DFT results

Formula & System & Functional & Remark & C_Q (e²qQ/h) of ⁶⁷Zn [MHz] \\
\hline
low-density amorphous structure of InGaZnO$_4$ at 5.24 grams per cubic centimetre & Zn atom (bonded to 4 O at 1.93 to 2.11 Å), non-defective cell, melt-quench realization 8 & HSE06 on r²SCAN geometries & such values missed their lab check; a learned potential made the glass & 18.4 \\